Simulation summary

SCAN gives Ti₂MoN₃ (space group P-3m1, trigonal) (at 20 GPa) an atomic volume of 9.1 Å3/atom.

PET-OMat-S (machine-learned potential) gives TiMn₅Sn₂ (space group Amm2, orthorhombic) (-1.5% biaxial strain in the (100) plane) an atomic volume of 14.2 Å3/atom.

PBE gives CeNO₄ (space group Cmcm, orthorhombic) a net magnetic moment μ of 0.17 μ_B/atom.

PBEsol gives Sc₂GaN₃ (space group I4/mmm, tetragonal) (-2.4% uniaxial strain along [001]) a lattice constant a of 3.149 Å, a lattice constant c of 12.84 Å, a D_calc of 5.260 g/cm3, a mean nearest-neighbour distance of 2.099 Å, a smallest first-neighbour distance of nitrogen of 2.098 Å and a maximum first-shell bond length around nitrogen of 2.227 Å.

PBEsol gives PbIn₂O₄ (space group Ama2, orthorhombic) an atomic volume of 18.2 Å3/atom.

HSE06 gives a nanosheet of PbCl₂ a calculated electronic band gap of 4.04 eV.

MACE-MPA-0 (machine-learned potential) gives MgZnO2 (space group R-3m) (-2% uniaxial strain along [0001]) an energy relative to the unstrained structure of 3.235 meV per atom and a uniaxial stress (+ tensile, − compressive) of -5.172 GPa.

PBEsol gives NbTi3Si3Ge (space group Pm) (+1% uniaxial strain along [100]) a maximum first-shell bond length around titanium of 3.079 Å and an average Poisson strain of -0.214 %.